DFT results

a t-ZrO₂ (110) slab in vacuum (P42/nmc, 12 cation layers) (hkl relative to a 3.6 Å × 3.6 Å × 5.2 Å cell, unpassivated) was studied in r2SCAN+rVV10 (remark: not checked against measurements; it may have no barrier to the lower form; only metastable), where its longitudinal surface stress along the 5.08 Å edge of the surface cell (negative if compressive) equals 3.68 N/m, its in-plane surface stress normal to the 5.08 Å lattice vector (positive = tensile) equals 9.90 N/m and its shear surface stress along the 5.08 Å cell edge (absolute value) equals 0.09 N/m.